DFT results

Compound	System	Method	Remark	Quadrupole coupling C_Q of ⁷¹Ga [MHz]	Field-gradient asymmetry η
low-density a-InGaZnO₄ model with ρ = 5.53 g·cm⁻³	Ga atom (neighbours O at 1.82, 1.83 and 1.87 Å; H at 1.62 Å; nearest metal Ga at 3.05 Å; 1.62 Å from the defect) at an O vacancy holding one H (charge -1; as H on metal; the missing O was bonded to 1 In, 1 Ga and 1 Zn; nearest metals Ga at 1.8 Å, Zn at 1.9 Å, In at 2.6 Å, Ga at 2.8 Å and Ga at 3.4 Å)	LAK on r²SCAN geometries	such values missed their lab check; a learned potential made the glass; metals trap two of the electrons, and in HSE06 such forms are almost never as stable as charge +1	10.9	0.35